DFT results

| compound | symmetry | theory | remark | result |
|---|---|---|---|---|
| ScMnAsO6 | P312, no. 149 | r2SCAN+U | - | largest atomic moment 2.57 μB; magnetisation 0.00 T; lead of parallel spins over the best other order -4 meV per magnetic atom |
| Mn10Co3N13 | R3m, no. 160 | r²SCAN | - | largest atomic moment 3.36 μB; magnetisation 0.00 T; size of the spin polarisation at Fermi level 0.00 %; lead of parallel spins over the best other order -80 meV per magnetic atom |
| FeAl2(PO4)3 | R-3c | r2SCAN+U | the magnetic order is undecided | largest atomic moment 4.10 μB; magnetisation 0.29 T; lead of parallel spins over the best other order 0.0 meV per magnetic atom |
| Ni3MgGe2 | P6mm, no. 183 | r²SCAN | the magnetic order is undecided | largest atomic moment 0.10 μB; magnetisation 0.04 T; size of the spin polarisation at Fermi level 21 %; lead of parallel spins over the best other order 1.1 meV per magnetic atom |
| Ba7Ir6O19 | C2/m | r²SCAN | - | largest atomic moment 0.28 μB; magnetisation 0.00 T; lead of parallel spins over the best other order -7 meV per magnetic atom |
| NpNaSbO6 | P312, no. 149 | r²SCAN | the magnetic order is undecided | largest atomic moment 1.05 μB; magnetisation 0.09 T; lead of parallel spins over the best other order 0.0 meV per magnetic atom |
| Cu3CdO4 | Pm-3n | r2SCAN+U | - | largest atomic moment 0.60 μB; magnetisation 0.00 T; lead of parallel spins over the best other order -70 meV per magnetic atom |
| MnLiSe2 | P-3m1, no. 164 | r²SCAN | the magnetic order is undecided | largest atomic moment 3.97 μB; magnetisation 0.61 T; size of the spin polarisation at Fermi level 100 %; lead of parallel spins over the best other order 0.0 meV per magnetic atom |
| Sn3Ti3Sc2 | P63/mcm, no. 193 | r²SCAN | - | largest atomic moment 0.54 μB; magnetisation 0.00 T; size of the spin polarisation at Fermi level 0.00 %; lead of parallel spins over the best other order -9 meV per magnetic atom |
| Fe3ZnSn2 | P6/mmm | r²SCAN | - | largest atomic moment 2.59 μB; magnetisation 0.00 T; size of the spin polarisation at Fermi level 0.00 %; lead of parallel spins over the best other order -42 meV per magnetic atom |
| VTa3B8 | Fmmm, no. 69 | r²SCAN | - | largest atomic moment 0.92 μB; magnetisation 0.10 T; size of the spin polarisation at Fermi level 11 %; lead of parallel spins over the best other order 8.5 meV per magnetic atom |
| Ti4Gd3SrO12 | Pm, no. 6 | r²SCAN | - | largest atomic moment 6.83 μB; magnetisation 0.89 T; size of the spin polarisation at Fermi level 100 %; lead of parallel spins over the best other order -22 meV per magnetic atom |